First-principles data

1. CF2 adsorbed on bare amorphous Al2O3, coverage 0.90 per nm², intact: r2SCAN+rVV10 (remark: one small patch, and a learned potential made the glass; at best metastable, as a reacted form is lower in r2SCAN+rVV10) shortest bond length between an C atom of the adsorbate and an Al atom of the surface 1.94 Å, shortest bond length between an C atom of the adsorbate and an O atom of the surface 1.48 Å, largest-magnitude change in C-F bond length on adsorption (signed) 0.047 Å